{"compound": "the reactant complex of the gas-phase ligand exchange CoCl2 + SiH2I2 → CoClI + SiH2ClI", "system": "quartet", "method": "PBE0-D3(BJ)//ωB97X-D3(BJ)", "remark": "not checked against measurements", "enthalpy at 298 K relative to the separated reactants [kJ/mol]": -55.3}
{"compound": "parallel bilayer GaSe at the midpoint of the sliding path from AbbA BccB to AbbA CaaC", "system": "at +4% biaxial strain, sites lettered from the bottom, anions in capitals", "method": "rev-vdW-DF2 in Quantum ESPRESSO on VASP's geometries", "remark": "not checked against measurements; sensitive to the choice of valence shells", "energy relative to AbbA BccB stacking [meV per unit cell]": 16.51}
{"compound": "the reaction CH3* → CH2* + H* on Si-terminated tetragonal MoSi2(112) precovered with 6.5 CH3 per nm²", "system": "1.24 nm² cell", "method": "r2SCAN+rVV10//rev-vdW-DF2", "remark": "the same calculation in rev-vdW-DF2 missed its lab check on clean surfaces' barriers; the layer has a lower arrangement that the search missed; the surface itself rearranges; the layer rearranges into a higher form than its reference, and a lower one may exist; may include a further rebuilding of the surface", "energy of the transition state less that on the clean surface, both relative to the gas [eV]": 0.34}
{"compound": "Al(CH3)2Cl on Rh(100)", "method": "detailed balance with unit sticking on r2SCAN+rVV10//rev-vdW-DF2", "remark": "the same calculation in rev-vdW-DF2 missed its lab check on binding energies; some starts fell apart, so it may be short-lived", "log10 of the desorption rate constant in s⁻¹ (200 °C)": -10.3, "log10 of the desorption rate constant in s⁻¹ (300 °C)": -5.4, "log10 of the desorption rate constant in s⁻¹ (400 °C)": -2.0}